First-principles data

formula & method & result \\
\hline
O hopping along Si⁴⁺-O-Si⁴⁺ in amorphous SiO2 with an oxygen vacancy (across 40: Si-O-Si 150°) & PET-MAD (a learned potential) & reaction energy ΔE for the diffusion step 0.000183 eV; migration barrier 0.653 eV \\
a Σ19(116) grain boundary in W with B in hole 1 and B in hole 2 & PET-MAD (a learned potential) & segregation energy normalized by the number of defects -3.11 eV; grain boundary excess energy -0.788 J/m²; GB excess volume 0.466 angstrom \\
Σ5(310) Cu GB with Si_Cu at the compressed site & PET-MAD (a learned potential) & segregation energy normalized by the number of defects -0.253 eV; grain boundary excess energy 0.745 J/m²; GB excess volume 0.861 angstrom \\
As for Si in plane 1 (site 1, with 3 Ge and 1 Si as neighbours) at a contact of amorphous Ti0.50(Si,Ge)0.50 on Si0.5Ge0.5, sample 15 & r²SCAN & V$_{doped}$ − V$_{undoped}$ 1.94 Å3; energy retained once the dopant has been removed 0.00081 eV; size of the volume change retained after the dopant is taken out 0.036 Å3 \\
a (10-13) grain boundary in Ru with O in hole 1 and O in hole 2 and O for its tight atom & r²SCAN & segregation energy normalized by the number of defects -1.38 eV; grain boundary excess energy -2.18 J/m²; GB excess volume 1.24 angstrom; specific resistance γ$_R$ 1.243 fΩ m² \\
Ru (10-13) GB structure 2 with a vacancy V_Ru at the loose site & PET-MAD (a learned potential) & segregation energy normalized by the number of defects 0.293 eV; grain boundary excess energy 2.75 J/m²; GB excess volume 0.620 angstrom \\
B hopping along Si²⁺-O-C(for Si³⁺) at a Si(001)/SiO2 interface, model B (across 19: Si-O-Si 148°) at -1.2% strain & PET-MAD (a learned potential) & ΔE$_f$ referenced to the same atom in the Si crystal 2.36 eV; reaction energy ΔE for the diffusion step -1.62 eV \\
W Σ17(530) GB with Cl_i (site 1) + S_i (site 3) + V_W (vacancy at the tight site) & PET-MAD (a learned potential) & segregation energy normalized by the number of defects -3.22 eV; grain boundary excess energy -1.09 J/m²; GB excess volume 1.56 angstrom \\
Σ5(210) Cu GB with O_i at site 1, O_Cu at the loose site and a vacancy V_Cu at the tight site & LDA (CP2K, unrelaxed, minimal basis) & specific resistance γ$_R$ 2.148 fΩ m² \\
Sb-doped a-Pt$_{0.50}$Si$_{0.50}$/Si contact (sample 1, dopant on Si site 1 in plane 4, with 4 Si neighbors) & r2SCAN (VASP, relaxed, force limit: 0.015, k points: 4, spin orbit: False) & ΔE$_{seg}$ (bulk reference) -0.602 eV; Φ$_{Bn}$ shift -1.06 eV; V$_{doped}$ − V$_{undoped}$ 7.10 Å3 \\
O2 on Ir(111), with oxygen at 1/2 ML & PET-MAD (a learned potential, free layers: 2, layers: 4) & ΔE‡(O$_2$ dissociation) 0.00 eV; dissociative adsorption energy of O$_2$ -3.16 eV \\
Σ13(134) grain boundary in Ir with substitutional Cl at the loose site & r²SCAN & segregation energy normalized by the number of defects -2.78 eV; grain boundary excess energy 0.668 J/m²; GB excess volume 0.893 angstrom; specific resistance γ$_R$ 0.8335 fΩ m² \\
Sn for Si in plane 3 (site 1, with 4 Si as neighbours) at a contact of amorphous Ni0.50Si0.50 on Si, sample 3 & a tunnelling model on HSE06 (VASP, unrelaxed) & log10 of the specific contact resistivity in Ω·cm² -8.39 \\
P hopping along Si³⁺-O-Ge(for Si³⁺) at a Si(001)/SiO2 interface, model B (across 6: Si-O-Si 137°) & r2SCAN (VASP, relaxed, arrangements: 3) & ΔE$_f$ referenced to the same atom in the Si crystal 3.89 eV; reaction energy ΔE for the diffusion step -0.207 eV \\
B-doped a-Ti$_{0.50}$Si$_{0.50}$/Si contact (sample 26, dopant on Si site 2 in plane 3, with 4 Si neighbors) & r²SCAN & V$_{doped}$ − V$_{undoped}$ -11.8 Å3; energy retained once the dopant has been removed 0.0015 eV; size of the volume change retained after the dopant is taken out 0.068 Å3 \\
Se for Ge in the film (site 5, with 1 Ti, 1 Ge and 2 Si as neighbours) at a contact of amorphous Ti0.50(Si,Ge)0.50 on Si0.5Ge0.5, wide sample 1 & PET-MAD (a learned potential, unrelaxed) & ΔE$_{seg}$ (bulk reference) -1.59 eV \\
Si diffusion via the O–Si⁴⁺–O path around site 18 in model A of a thick SiO$_2$/Si(001) interface (∠Si–O–Si = 136° and 129°, strain ε = +0.7%) & HSE06 (VASP, on a learned potential's structure) & ΔE$_f$ referenced to the same atom in the Si crystal 4.15 eV; migration barrier 1.08 eV \\
N jump along C–O–Si(IV) (substitutional C at one Si(IV) site) in amorphous SiO$_2$ model A (across 1: Si–O–Si = 119°) & r2SCAN (VASP, relaxed) & ΔE$_f$ referenced to the same atom in the Si crystal 1.53 eV; reaction energy ΔE for the diffusion step 0.809 eV; migration barrier 2.36 eV \\
a Σ9(221) grain boundary in Ir with P in hole 1 and S in hole 2 & PET-MAD (a learned potential) & segregation energy normalized by the number of defects -1.65 eV; GB excess volume 1.80 angstrom \\
a (10-13) grain boundary in Ru with S for its tight atom & r²SCAN & segregation energy normalized by the number of defects -0.949 eV; grain boundary excess energy 0.111 J/m²; GB excess volume 0.640 angstrom; specific resistance γ$_R$ 0.5461 fΩ m² \\
S hopping along Si⁴⁺-CH2(for O)-Ge(for Si⁴⁺) in amorphous SiO2, model B (across 1: Si-O-Si 114°) at -2.1% strain & PET-MAD (a learned potential) & reaction energy ΔE for the diffusion step 0.0493 eV; migration barrier 3.07 eV \\
a (10-12) grain boundary in Ru with S in hole 1 and C in hole 3 & r²SCAN & segregation energy normalized by the number of defects -1.29 eV; GB excess volume 1.03 angstrom; specific resistance γ$_R$ 0.8553 fΩ m² \\
Sn-doped a-Ti$_{0.62}$Si$_{0.38}$/Si contact (sample 2, dopant on Si site 10 in the film, coordination 8 Ti + 1 Si) & r2SCAN (VASP, relaxed, spin orbit: False) & ΔE$_{seg}$ (bulk reference) 0.836 eV; Φ$_{Bn}$ shift -0.00239 eV; V$_{doped}$ − V$_{undoped}$ 5.52 Å3 \\
substitutional P on the Si site (site 3, 5 Ti and 2 Ge neighbors) in the amorphous Ti$_{0.62}$(Si,Ge)0.38 contact film on Si$_{0.5}$Ge$_{0.5}$ (sample 1) & r2SCAN (VASP, relaxed) & ΔE$_{seg}$ (bulk reference) -1.32 eV; Φ$_{Bn}$ shift -0.0697 eV; V$_{doped}$ − V$_{undoped}$ 1.66 Å3 \\